Simulation summary

We ran r²SCAN-D4//ωB97X-D3(BJ) on the electron-attachment-induced cleavage of vapor-phase InH₂(OH₂) into neutral InH(OH₂) and the atomic hydrogen anion (remark: not checked against measurements) and found that its thermochemical threshold E_th(0 K) is 0.96 eV. We ran CCSD(T)//ωB97X-D3(BJ) on the electron-attachment-induced cleavage of vapor-phase HCO into neutral CH and the atomic oxygen anion (remark: not checked against measurements) and found that its thermochemical threshold E_th(0 K) is 6.77 eV. When the electron-attachment-induced cleavage of vapor-phase HNO into neutral NH and the atomic oxygen anion is calculated with r²SCAN-D4//ωB97X-D3(BJ) (remark: not checked against measurements), the thermochemical threshold E_th(0 K) is 3.43 eV. When the electron-induced ion-pair dissociation of gaseous Ir(SiH₃)(CO) into CO⁺ and Ir(SiH₃)⁻ is calculated with ωB97M-V//ωB97X-D3(BJ) (remark: not checked against measurements), the thermochemical threshold E_th(0 K) is 14.61 eV. We ran PBE0-D3(BJ)//ωB97X-D3(BJ) on the gas-phase dissociative electron attachment e⁻ + SiMe3(Me-amd) → SiMe2(Me-amd)⁻ (rearranged) + CH3 (Me-amd: N,N'-dimethylacetamidinato) (remark: not checked against measurements) and found that its thermochemical threshold E_th(0 K) is 2.73 eV. We ran B2GP-PLYP-D3(BJ)//ωB97X-D3(BJ) on the H-loss channel forming SnBr₃⁻ in DEA to gaseous SnHBr₃ (remark: not checked against measurements) and found that its thermochemical threshold E_th(0 K) is -1.34 eV. When the gas-phase EI fragmentation pathway InCl₂(OH₂) + e⁻ → InCl(OH₂) + Cl⁺ + 2e⁻ is calculated with ωB97M-V//ωB97X-D3(BJ) (remark: not checked against measurements), the thermochemical threshold E_th(0 K) is 15.13 eV. We ran PBE0-D3(BJ)//ωB97X-D3(BJ) on the gas-phase dissociative ionization e⁻ + ZrF4(py) → ZrF4⁺ + pyridine + 2 e⁻ (py: pyridine) (remark: not checked against measurements) and found that its thermochemical threshold E_th(0 K) is 14.66 eV. When the gas-phase ion-pair formation e⁻ + PH2(tBu) → PH2⁻ + tBu⁺ + e⁻ is calculated with PBE0-D3(BJ)//ωB97X-D3(BJ) (remark: not checked against measurements), the thermochemical threshold E_th(0 K) is 8.21 eV. We ran CCSD(T)//ωB97X-D3(BJ) on the gas-phase dissociative ionization e⁻ + ZrH2Cl2 → ZrH2Cl + Cl⁺ + 2 e⁻ (remark: not checked against measurements; a structure keeps a stray imaginary mode) and found that its thermochemical threshold E_th(0 K) is 18.12 eV. When the gas-phase dissociative ionization e⁻ + tBuSH → tBu + SH⁺ + 2 e⁻ (parent molecule: tert-butanethiol) is calculated with ωB97M-V//ωB97X-D3(BJ) (remark: not checked against measurements), the thermochemical threshold E_th(0 K) is 13.43 eV. We ran ωB97M-V//ωB97X-D3(BJ) on the Br-loss channel forming BHBr⁻ in DEA to gaseous BHBr₂ (remark: not checked against measurements) and found that its thermochemical threshold E_th(0 K) is 3.45 eV. We ran CCSD(T)//ωB97X-D3(BJ) on the gas-phase dissociative ionization e⁻ + SnCl(OEt) → Sn(OEt) + Cl⁺ + 2 e⁻ (remark: not checked against measurements) and found that its thermochemical threshold E_th(0 K) is 17.06 eV. When electron-impact polar dissociation of B(CO) gas to B⁻ + CO⁺ is calculated with r²SCAN-D4//ωB97X-D3(BJ) (remark: not checked against measurements), the thermochemical threshold E_th(0 K) is 15.18 eV. We ran CCSD(T)//ωB97X-D3(BJ) on the CO⁺ + FeH(CO) + 2e⁻ fragmentation channel of gas-phase FeH(CO)₂ under electron impact (remark: not checked against measurements; a ground state's spin is unsure) and found that its thermochemical threshold E_th(0 K) is 14.64 eV. We ran B2GP-PLYP-D3(BJ)//ωB97X-D3(BJ) on the gas-phase ion-pair formation e⁻ + BMe(NH2) → B(NH2)⁺ + CH3⁻ + e⁻ (remark: not checked against measurements) and found that its thermochemical threshold E_th(0 K) is 11.85 eV. We ran CCSD(T)//ωB97X-D3(BJ) on the gas-phase dissociative ionization e⁻ + ReO3(OMe) → ReO3 + OCH3⁺ (rearranged) + 2 e⁻ (remark: not checked against measurements; some of this molecule's thresholds have a large triples correction) and found that its thermochemical threshold E_th(0 K) is 11.34 eV. When the gas-phase dissociative electron attachment e⁻ + Si(NMe2)(OEt) → Si(NMe2) + OEt⁻ is calculated with PBE0-D3(BJ)//ωB97X-D3(BJ) (remark: not checked against measurements), the thermochemical threshold E_th(0 K) is 2.85 eV. We ran ωB97M-V//ωB97X-D3(BJ) on the SiH₃⁺ + MgCl + 2e⁻ fragmentation channel of gas-phase Mg(SiH₃)Cl under electron impact (remark: not checked against measurements) and found that its thermochemical threshold E_th(0 K) is 10.59 eV. We ran CCSD(T)//ωB97X-D3(BJ) on the gas-phase dissociative electron attachment e⁻ + Te(tBu)F → Te(tBu)⁻ + F (remark: not checked against measurements) and found that its thermochemical threshold E_th(0 K) is 1.81 eV. When the gas-phase ion-pair formation e⁻ + MeNHNH2 → CH3NNH2⁺ + H⁻ + e⁻ (parent molecule: methylhydrazine) is calculated with B2GP-PLYP-D3(BJ)//ωB97X-D3(BJ) (remark: not checked against measurements), the thermochemical threshold E_th(0 K) is 9.73 eV. We ran r²SCAN-D4//ωB97X-D3(BJ) on the gas-phase dissociative ionization e⁻ + Si(OMe)3(OiPr) → Si(OMe)2(OiPr) + OCH3⁺ (rearranged) + 2 e⁻ (remark: not checked against measurements) and found that its thermochemical threshold E_th(0 K) is 12.40 eV. When the gas-phase dissociative ionization e⁻ + SeMeCl → SeCl⁺ + CH3 + 2 e⁻ is calculated with CCSD(T)//ωB97X-D3(BJ) (remark: not checked against measurements), the thermochemical threshold E_th(0 K) is 11.93 eV. We ran CCSD(T)//ωB97X-D3(BJ) on the gas-phase dissociative ionization e⁻ + GeMe(SiH3) → GeMe + SiH3⁺ + 2 e⁻ (remark: not checked against measurements) and found that its thermochemical threshold E_th(0 K) is 10.49 eV.